SbInF6 in R-3, -0.75% biaxial strain in the (0001) plane | r²SCAN (remark: doubtful) | hole conductivity effective mass (directional harmonic mean): 1.742 mₑ
PbGeTe6 in P4/mmm, +2.4% biaxial strain in the (110) plane | GGA-PBEsol | cell volume per atom: 31 Å³ per atom
Cu₂TlRbH₄ in F-43m, #216 | PET-OMat-S (machine-learned potential) | formation energy from the elements: 0.1 eV/atom
C₈O₄Te₂ in Pnnm, #58 | r2SCAN+D4 | formation energy from the elements: 0.0 eV/atom
FeCuBa₂O₃S in P4/nmm, #129, -3.6% biaxial (100) strain at constant perpendicular cell length | mBEEF | net magnetization: 0.6 Bohr magnetons per atom
PdFe in Pm-3m, #221 | EAM (force field) (remark: not the ground state) | G_Hill: 42.70 GPa | VRH-averaged elastic modulus E: 118.2 GPa | stiffness matrix element C11: 186.8 GPa | stiffness matrix element C12: 162.1 GPa | stiffness matrix element C44: 91.33 GPa | ν (Hill average): 0.384
Cs4RbCuSb2 in R-3m, +1% uniaxial strain along [1-100] | r²SCAN | electron band mass: 0.23 mₑ
SnAg₅ in R32, #155 | PET-OMat-S (machine-learned potential) | bulk modulus K: 77 GPa
C10O10Tc2 in C2/c | rVV10 | calculated direct gap E_g,dir: 2.711 eV
Al₆AgBa in P4/mmm, #123 | PET-OMAD-S (machine-learned potential) | stiffness matrix element C44: 36.91 GPa | ν (Hill average): 0.274 | longitudinal sound velocity v_l (polycrystalline): 5.067 km s⁻¹ | S-wave velocity of the polycrystalline material: 2.826 km s⁻¹ | elastic-constant Debye temperature T_D: 338.8 K
WRuCoSi3 in Pmm2 | HSE (remark: doubtful: it includes the strain energy of another functional's geometry) | formation energy from the elements: -0.2 eV/atom
AuRu₄Ta in F-43m, #216 | GGA-PBEsol | lowest ω_opt(Γ) (< 0 if imaginary): -54.85 cm^-1
GeTa₄C₄Sn in I-4, #82 | MACE-MPA-0 (machine-learned potential) (remark: doubtful: it relaxed to a cell whose proportions differ from the given one's by over 8%) | cell volume per atom: 16 Å³ per atom
SrBiFeZrO6 in R3 | optB88-vdW+U (remark: not the ground state) | maximum local spin moment: 4.257 Bohr magnetons
C₁₆H₁₄IN₃S₂ in P1, #1, 3 GPa | PBEsol+D3 | electron band mass: 2.77 mₑ
Re₂WS₆ in P-6m2, #187 | LDA | formation energy from the elements: -0.8 eV/atom